Computed values

InSe(001) [Pnnm, No. 58], 6.2 Å film | HSE06@PBE | theoretical lowest direct band-gap energy E_dir: 1.444 eV; vs experiment: bulk InSe (hexagonal layered): smallest direct gap = 1.4 eV
W4Mo3 [I4/mmm, No. 139] | LDA (remark: doubtful) | DOS near EF (about ±0.2 eV): 0.491 states/eV per atom
D019 ZrNi3 [P63/mmc] | r2SCAN+rVV10 | DOS near EF (about ±0.4 eV): 0.337 states/eV per atom
wurtzite GaSb(11-20), 8.6 Å film | PBEsol | surface formation energy: 0.49 J m⁻²
BaLaBi(010) [Imm2, No. 44], 7.8 Å film | PBE | WF: 2.66 eV
PbSe, film with its surfaces parallel to the (110) planes, about 9 Å thick | PBEsol | ionization energy: 4.76 eV
Bi2Sb2SeTe5 [C2/m, No. 12] | PET-MAD-S 1.6+D3(BJ) (machine-learned potential) | mean atomic volume: 32.8 Å3/atom
ordered Ba0.25Sr0.75 [Fm-3m, No. 225] | PBE | E_f: 0.01 eV/atom
LiZn, film with its surfaces parallel to the (111) planes, about 14 Å thick | LDA (VWN) | DOS near EF (about ±0.2 eV): 0.407 states/eV per atom
K2FCl [Pma2, No. 28] | PBE+D3(BJ) | conduction-band effective mass: 0.51 m0
TaVC(11-20) [P3m1, No. 156], 6.1 Å film | PW91 | DOS near EF (about ±0.2 eV): 1.018 states/eV per atom
SnGeSSe [Pm, No. 6], point defect V_{S}⁰ (next to 1 Ge and 2 Sn), 32-atom cell | r2SCAN+rVV10 | average outward displacement of the defect's nearest neighbors: -0.331 Å | greatest distance moved by any host atom: 0.371 Å
TiGeSi, film with its surfaces parallel to the (001) planes, about 9 Å thick (on the ordered crystal's own axes), with V for the outermost Ge | vdW-DF-cx | WF: 4.19 eV
N-melilite La2Si3N4O3 | PBEsol | mean atomic volume: 12.8 Å3/atom
Co4Pt2Ni [C2/m, No. 12] | PBEsol | DOS near EF (about ±0.2 eV): 1.193 states/eV per atom | spin polarization around the Fermi energy: -63.61 % | largest single-site spin moment (m_max): 1.745 μB
Cs3SnPb2I9 [P-3m1] | HSEsol (remark: doubtful: it includes the strain energy of another functional's geometry) | enthalpy of mixing ΔH_mix from the Pm-3m end members CsSnI3 and CsPbI3: 0.349 meV/atom